{"formula": "ZnCl + H → Zn + HCl (all species adsorbed on Ni(111))", "xc": "r2SCAN+rVV10//rev-vdW-DF2", "remark": "the same calculation in rev-vdW-DF2 missed its lab check; no saddle was found on the path", "maximum energy along the proposed reaction path, relative to the separately adsorbed reactants [eV]": 1.86}
{"formula": "the reaction Ru(EtCp)2* + O* → Ru(cyclo[C(CHCH3)CHCHCHCH])(EtCp)* + OH* on Ru(0001) precovered with 5.0 O per nm²", "case": "1.59 nm² cell", "xc": "r2SCAN+rVV10//rev-vdW-DF2", "remark": "the same calculation in rev-vdW-DF2 missed its lab check on clean surfaces' barriers; no saddle, and the path may rise further", "maximum energy along the proposed reaction path, relative to the separately adsorbed reactants [eV]": 1.50}
{"formula": "reaction HCl* + O* → OH* + Cl* on Al-terminated θ-CuAl2(001)", "xc": "RPBE//rev-vdW-DF2", "remark": "no saddle, as the path falls straight to the products", "maximum energy along the proposed reaction path, relative to the separately adsorbed reactants [eV]": 0.03}
{"formula": "reaction MoO2I2* + H* → MoO2I* + HI* on the Mo(110) surface", "xc": "optB88-vdW//rev-vdW-DF2", "remark": "the same calculation in rev-vdW-DF2 missed its lab check; no saddle, and the path may rise further", "maximum energy along the proposed reaction path, relative to the separately adsorbed reactants [eV]": 2.26}